Calculated properties

## zinc-blende HgSe
PBE0 results
bulk modulus K: 51 GPa
experimental value: bulk modulus = 50 GPa (zincblende)